monoclinic Mo2WSe6 (No. 8), at 1.5 GPa by r2SCAN+D3(BJ) -> mean atomic volume 19.9 A^3/atom
orthorhombic MgTi (No. 67) by DFT (LDA) -> mean atomic volume 18.2 A^3/atom